First-principles data

With PET-MAD-S 1.6 (machine-learned potential), we obtain for a neutral Zr monovacancy (V(Zr)) (11-fold site) in Bi2SnZr6 (P31m) (vs. pure elements, 27 atoms/cell) a formation energy of 2.17 eV.